Simulation summary

formula	symmetry	functional	ε_1 at 633 nm	ε″(633 nm)
Ca3GaAlSi2	Imm2, #44	r²SCAN	13	14
Ta4Pt2C	Fd-3m	r²SCAN	5.6	24
Nb2VFe	P4/mmm, #123	r²SCAN	-4.7	31
ScMgZrPd	P4mm, #99	r²SCAN	-7.9	18
SrAgGa2Si	Imm2, #44	r²SCAN	7.2	19
Y3Ag3SnSe8	R-3m, #166	r2SCAN+rVV10	9.8	0.73
ZrPt2Au	I-4m2	r²SCAN	22	17
SrAlP	Pnma, #62	r²SCAN	14	8.0
SrPd4In8	I4/mmm	r²SCAN	-10	22
La2Mg3Cu9	C222	r²SCAN	-7.5	15
FeRh2O6	P-31m, #162	r2SCAN+U	6.1	6.6
LaCu6P2	P4/mmm, #123	r²SCAN	-0.92	15
Pd7ZnP2	I4/mmm	r²SCAN	-7.1	19
Ca5Mg4	I4/mmm, #139	r²SCAN	-12	8.7
Sc2IrGe	P21/m, #11	r²SCAN	5.1	18
IrCuZn3	C2/m	r²SCAN	-4.4	19